orthorhombic titanium disilicide (Fddd), unsupported 1.24-nm-thick nanosheet with (111) faces, made, cell setting a shortest and c longest, 20 layers thick, Si termination top and bottom with the cut 0.28 Å above the next Si layer, ordered adsorbed F at 4.4 nm⁻² on the top side only, 300 K, current flowing along [1-10] / r2SCAN meta-GGA (remark: not checked against measurements; for the clean film: partly reconstructed from the ideal cut) / ballistic conductance normalized to the clean-film value in the same crystallographic direction 0.913